Calculated properties

Task: estimate the DFT (LDA) result for Sn_Al (site 4 of 4) in Al₂BP₂As [P3m1, trigonal] (1 in 16) (remark: doubtful: it includes the strain energy of another functional's geometry).
Answer: substitution energy E_sub 1.8 eV

Q: What does hybrid DFT (HSE06) give for Se_P (site 2 of 2) in RbP₂H₃O₆ [P-1, triclinic] (1 in 4)?
A: The calculated largest energy gap near the Fermi level is 2.900 eV, the calculated energy separation between the highest filled and lowest empty states is 2.900 eV, the net spin magnetisation per cell is 1 Bohr magnetons and the maximum local spin moment is 0.233 Bohr magnetons.

Q: What does DFT-PBEsol give for Mn substituting for Ru in RuAgO4 [C2/c] (1 in 4)?
A: The N(E) within ~0.4 eV of EF is 0.416 states/eV per atom.

Task: estimate the DFT (r2SCAN) result for a neutral Ga vacancy (site 1 of 3) in In5Ga3Se5S3 [P3m1] (48-atom cell) (remark: doubtful: the moment doesn't fit the electron count, so bands are partly filled on this k-mesh).
Answer: calculated energy separation between the highest filled and lowest empty states 0.000 eV

Task: estimate the HSE06+D3(BJ) result for I substituting for S (site 1 of 3) in In2Ga2S3Te [P3m1] (1 in 12).
Answer: calculated energy separation between the highest filled and lowest empty states 0.000 eV

Task: estimate the hybrid DFT (HSE06) result for V_N⁰ (site 3 of 5) in Ta₃W₅C₃N₅ [Pm, monoclinic] (32-atom cell).
Answer: N(E) within ~0.4 eV of EF 0.295 states/eV per atom

Q: What does N12-SX give for a sheet of ScI3?
A: The ionisation energy is 6.7 eV.

Q: What does DFT (LDA) give for Cs3H2F [I4/mmm] (remark: doubtful: it includes the strain energy of another functional's geometry)?
A: The enthalpy of formation is -1.1 eV per atom.

Q: What does DFT (r2SCAN) give for V_Zn⁰ (site 1 of 5) in MgZn₅S₂Se₄ [Cm, monoclinic] (24-atom cell) (remark: doubtful: the moment doesn't fit the electron count, so bands are partly filled on this k-mesh)?
A: The net spin magnetisation per cell is 1.444 Bohr magnetons and the maximum local spin moment is 0.267 Bohr magnetons.

Q: What does DFT-PBEsol give for the (100) surface plane of CoAg₃Cu₂ [C2/m, monoclinic] (8.2 Å film)?
A: The surface energy σ is 1.4 J m-2.

Q: What does hybrid DFT (HSE06) give for Mo₂AsP [Pmc2₁, orthorhombic]?
A: The enthalpy of formation is -0.4 eV per atom.

Q: What does r2SCAN+D3(BJ) give for the (010) surface plane of GeSiCSn [Pmm2, orthorhombic] (5.6 Å film) (remark: doubtful)?
A: The work function φ is 4.7 eV.

Q: What does DFT-PBEsol give for a slab model of the (100) surface of Ag₅Al₃ (about 9 Å thick ({103} on the underlying tetragonal axes), with Cu for the outermost Ag)?
A: The N(E) within ~0.2 eV of EF is 0.325 states/eV per atom.

Q: What does GAM give for the (101) surface of Hf5RhSb2 [I4/mcm] (12.2 Å film) (remark: doubtful: it includes the strain energy of another functional's geometry)?
A: The surface energy σ is 1.8 J m-2.

Q: What does N12 give for a slab model of the (101) surface of Ca₅Ag₄Zn (about 7 Å thick ({510} on the underlying cubic axes), with Cu for the outermost Ag)?
A: The work function φ is 3.0 eV.

Q: What does hybrid DFT (HSE06) give for the (101) surface plane of BaCaSb [P4/nmm, tetragonal] (12.9 Å film) (remark: doubtful: it includes the strain energy of another functional's geometry)?
A: The surface energy σ is 0.4 J m-2.

Task: estimate the mBEEF result for W substituting for Cr in Cr3C2 [R-3c] (1 in 24) (remark: doubtful: it includes the strain energy of another functional's geometry).
Answer: substitution energy E_sub -0.2 eV

Task: estimate the vdW-DF3-opt2 result for In substituting for Ga in Nb2GaC [R-3m] (1 in 7).
Answer: N(E) within ~0.4 eV of EF 0.475 states/eV per atom

Q: What does DFT-PBEsol give for AlPt₁₃Pd₂ [Amm2, orthorhombic] (close pair)?
A: The N(E) within ~0.4 eV of EF is 1.218 states/eV per atom and the E_int of the pair (< 0 for attraction) is 0.144 eV.

Q: What does r2SCAN+SOC give for Sc_W⁰ in Sc₄WRu₅ [P4/mmm, tetragonal] (40-atom cell)?
A: The N(E) within ~0.4 eV of EF is 0.575 states/eV per atom.

Task: estimate the DFT (r2SCAN) result for Sn substituting for Al (site 2 of 2) in In3AlN4 [P3m1] (25% Sn).
Answer: length of lattice vector a 3.467 angstrom, lattice parameter c 22.54 angstrom, average bond length at the dopant site (4 nearest neighbors) 2.136 angstrom and relative variation of the volume per atom 2.760 %

Task: estimate the optB86b-vdW result for the (110) surface plane of Sc₅GeS₄ [I4/m, tetragonal] (11.7 Å film).
Answer: N(E) within ~0.2 eV of EF 0.529 states/eV per atom

Q: What does DFT (r2SCAN) give for the (11-20) surface of PdAuNiSn2 [P3m1] (4.4 Å film)?
A: The work function φ is 4.6 eV.

Task: estimate the rev-vdW-DF2 result for a 2D sheet of HfMo₂O₈ [P-3m1, trigonal] (2 layers).
Answer: hole eff. mass (directional harmonic avg.) 4.839 mₑ

Q: What does PET-OMAD-S+D3(BJ) (machine-learned potential) give for a 2D sheet of HfTiPt₂Se₈ [C2, monoclinic] (2 layers)?
A: The cleavage energy is 0.8 J m-2.

Task: estimate the PBEsol+U result for the (100) surface plane of VAlO₃ [P2₁/m, monoclinic] (19.6 Å film) (remark: not the ground state).
Answer: maximum local spin moment 1.968 Bohr magnetons

Task: estimate the HSE06+D3 result for a 2D sheet of RhBr₃ [C2/m, monoclinic] (2 layers).
Answer: ionisation energy 7.1 eV

Q: What does PBEsol+D3 give for Cs_K in RbK₂I₃ [Immm, orthorhombic] (1 in 10) (remark: doubtful: it includes the strain energy of another functional's geometry)?
A: The substitution energy E_sub is -0.2 eV.

Task: estimate the r2SCANh result for Cd_Y in fergusonite YNbO₄ (1 in 4) (remark: doubtful: the moment doesn't fit the electron count, so bands are partly filled on this k-mesh).
Answer: calculated largest energy gap near the Fermi level 4.532 eV, calculated energy separation between the highest filled and lowest empty states 0.000 eV, net spin magnetisation per cell 0.750 Bohr magnetons and maximum local spin moment 0.074 Bohr magnetons
In the lab, undoped YNbO4 (C2/c) shows an optical gap of 4.1 eV (absorbance spectrum).

Q: What does DFT (r2SCAN) give for V_Ta⁰ in TaPd₅Zn₄ [P4/mmm, tetragonal] (40-atom cell)?
A: The maximum atomic displacement in the host lattice is 0.116 angstrom.

Q: What does hybrid DFT (HSE06) give for Re_Mo in VMoC [P3m1, trigonal] (16.7% Re)?
A: The N(E) within ~0.4 eV of EF is 0.368 states/eV per atom.

Q: What does hybrid DFT (HSE06) give for IrRhZnSn [F-43m]?
A: The calculated Eg is 0.0 eV.